| compound | space group | theory | theoretical smallest direct band-gap energy E_g,dir [eV] |
|---|---|---|---|
| FeVO₂F₄ | Pc | PBE | 0.34 |